Computed values

ScCrB4 (#55) | DFT-r2SCAN | volume 9.0 Å³ per atom
ordered NbSe0.5S1.5 (#156) | r2SCAN+rVV10 | volume 20.2 Å³ per atom